Simulation summary

| Compound | System | Theory | Remark | Result |
|---|---|---|---|---|
| α-cristobalite SiO$_{2}$(101) surface with 4.9 single silanol groups per nm² | band of the symmetric Si-C stretch of CH3 bonded to Si (mixed with the symmetric Si-O stretch of O bonded to two Si; one mode per cell) at the reacting site before the step O-SiMe3* + SiCl4 → O-SiCl3* + SiMe3Cl (earlier: SiMe3(NMe2) binds at O-H and loses NMe2 as HNMe2), 1.6 nm² cell | r2SCAN+rVV10 | - | mean length of the bonds involved in the stretch 1.860 Å; interatomic force constant along the bond axis, from the Cartesian Hessian 15.3 eV/Å² |
| SiH$_{2}$I on the Si-terminated (10$\bar{1}$2) surface of TaSi$_{2}$ precovered with 6.5 I/nm² | 1.53 nm² cell | r2SCAN+rVV10//rev-vdW-DF2 | the same calculation in rev-vdW-DF2 missed its lab check on clean surfaces; the surface itself rearranges; the layer rearranges into a higher form than its reference, and a lower one may exist; the search may have missed a lower arrangement of the layer | formation energy taking SiH$_{4}$(g), HI(g) and H$_{2}$(g) as reference states -0.26 eV; adsorption energy relative to that on the clean surface (positive = destabilized) 1.61 eV |